Simulation summary

1. an O vacancy near the interface of orthorhombic HfO2(100) on amorphous Al2O3, 5.8 Å into the orthorhombic HfO2 from interface 2, at a site bonded to 3 Hf: HSE06 (remark: one site in one model; this method missed its lab check) isotropic Hf-177 hyperfine coupling of the atom with the most spin (charge state -1) -32.3 MHz